{"compound": "PdRhO₄", "space_group": "P2/m", "method": "DFT (r2SCAN)", "shear modulus [GPa]": 98, "Young's modulus [GPa]": 255}
{"compound": "Ba₂ZnHfSnO₃", "space_group": "P4/nmm", "method": "DFT (r2SCAN)", "shear modulus [GPa]": 52, "Young's modulus [GPa]": 130}
{"compound": "Ca2MgTe3", "space_group": "P63/mmc", "method": "r2SCAN+rVV10", "shear modulus [GPa]": 27, "Young's modulus [GPa]": 68}
{"compound": "LuPa₃N₄", "space_group": "P4/nmm", "method": "DFT (r2SCAN)", "shear modulus [GPa]": 107, "Young's modulus [GPa]": 277}
{"compound": "Y₂AlRh₂F₁₅", "space_group": "R3̄c", "method": "DFT (r2SCAN)", "shear modulus [GPa]": 27, "Young's modulus [GPa]": 60}
{"compound": "Zn₃Ge₅Re₄O₆N₁₀", "space_group": "R3m", "method": "DFT (r2SCAN)", "shear modulus [GPa]": 113, "Young's modulus [GPa]": 294}
{"compound": "beta-TeO₃", "method": "r2SCAN+rVV10", "shear modulus [GPa]": 117, "Young's modulus [GPa]": 265}
{"compound": "Sc₂NiGe₆", "space_group": "Cmmm", "method": "DFT (r2SCAN)", "shear modulus [GPa]": 58, "Young's modulus [GPa]": 144}
{"compound": "Sr₂LaCu₂ZnSi₃", "space_group": "Cmcm", "method": "DFT (LDA)", "shear modulus [GPa]": 42, "Young's modulus [GPa]": 106}
{"compound": "Rb2GeBr4", "space_group": "Pnma", "method": "DFT (r2SCAN)", "shear modulus [GPa]": 5, "Young's modulus [GPa]": 13}
{"compound": "Bi₃Ga₅O₁₂", "space_group": "R3c", "method": "r2SCAN+rVV10", "shear modulus [GPa]": 65, "Young's modulus [GPa]": 171}
{"compound": "Mn₂FeGe₃", "space_group": "Cmmm", "method": "DFT (r2SCAN)", "shear modulus [GPa]": 84, "Young's modulus [GPa]": 206}
{"compound": "Ta₂Pt", "space_group": "P4/nmm", "method": "DFT (r2SCAN)", "shear modulus [GPa]": 78, "Young's modulus [GPa]": 210}
{"compound": "Ba₂NiO₄", "space_group": "I4/mmm", "method": "DFT (r2SCAN)", "shear modulus [GPa]": 48, "Young's modulus [GPa]": 123}
{"compound": "PtTe", "space_group": "P3̄m1", "method": "r2SCAN+D4", "shear modulus [GPa]": 8, "Young's modulus [GPa]": 24}
{"compound": "HoPaO₄", "space_group": "P4₂/mmc", "method": "DFT (r2SCAN)", "shear modulus [GPa]": 93, "Young's modulus [GPa]": 245}
{"compound": "Cs₆Br₇", "space_group": "P2/m", "method": "r2SCAN+rVV10", "shear modulus [GPa]": 8, "Young's modulus [GPa]": 21}
{"compound": "Fe₂AlSi", "space_group": "Fm3̄m", "method": "DFT (r2SCAN)", "shear modulus [GPa]": 143, "Young's modulus [GPa]": 358}
{"compound": "SrCaY₂Sc₄Ga₂Si₂S₄", "space_group": "P2₁/m", "method": "DFT (r2SCAN)", "shear modulus [GPa]": 56, "Young's modulus [GPa]": 137}
{"compound": "Bi4Ge3O12", "space_group": "I-43d", "method": "DFT (r2SCAN)", "shear modulus [GPa]": 45, "Young's modulus [GPa]": 108}
{"compound": "Ba₅W₄O₁₅", "space_group": "P3̄m1", "method": "r2SCAN+rVV10", "shear modulus [GPa]": 77, "Young's modulus [GPa]": 198}
{"compound": "Mn₂Ti₇N₉", "space_group": "Fm3̄m", "method": "DFT (r2SCAN)", "shear modulus [GPa]": 156, "Young's modulus [GPa]": 387}
{"compound": "Pd₅Au₃InSn", "space_group": "C2/m", "method": "DFT (r2SCAN)", "shear modulus [GPa]": 47, "Young's modulus [GPa]": 129}
{"compound": "Sr₃BiAs₃", "space_group": "P2₁3", "method": "r2SCAN+rVV10", "shear modulus [GPa]": 23, "Young's modulus [GPa]": 57}
{"compound": "Rb₄NaCuO₃", "space_group": "C2/m", "method": "r2SCAN+rVV10", "shear modulus [GPa]": 9, "Young's modulus [GPa]": 24}
{"compound": "TiPt₆Sn", "space_group": "R3̄m", "method": "DFT (r2SCAN)", "shear modulus [GPa]": 81, "Young's modulus [GPa]": 219}
{"compound": "PbMg2O4", "space_group": "Imma", "method": "DFT (r2SCAN)", "shear modulus [GPa]": 64, "Young's modulus [GPa]": 164}
{"compound": "LiNi3Sn2", "space_group": "Pnnm", "method": "DFT (r2SCAN)", "shear modulus [GPa]": 50, "Young's modulus [GPa]": 133}
{"compound": "Be2V2O7", "space_group": "P-1", "method": "r2SCAN+rVV10", "shear modulus [GPa]": 80, "Young's modulus [GPa]": 197}
{"compound": "Ca2ZrO2", "space_group": "P4/nmm", "method": "DFT (r2SCAN)", "shear modulus [GPa]": 63, "Young's modulus [GPa]": 158}
{"compound": "CuBe₂GaTe₄", "space_group": "I4̄2m", "method": "r2SCAN+rVV10", "shear modulus [GPa]": 34, "Young's modulus [GPa]": 86}
{"compound": "GdSnTaO₆", "space_group": "P2₁/c", "method": "DFT (r2SCAN)", "shear modulus [GPa]": 75, "Young's modulus [GPa]": 194}